Calculations on CuInCr4Se8 (space group F-43m) with DFT-r2SCAN yield a formation energy from the elements of -0.8 eV per atom. With DFT-r2SCAN, we obtain for a chemically disordered alloy of MoIr0.233Rh0.767 (space group Pmma, #51) a formation energy from the elements of -0.2 eV per atom. Calculations on BiSbS3 (space group Pnma, #62) with r2SCAN+rVV10 yield a formation energy from the elements of -0.4 eV per atom. Calculations on a chemically disordered alloy of Ge(Se0.104S0.896)2 (space group Fdd2, #43) with r2SCAN+rVV10 yield a formation energy from the elements of -0.4 eV per atom.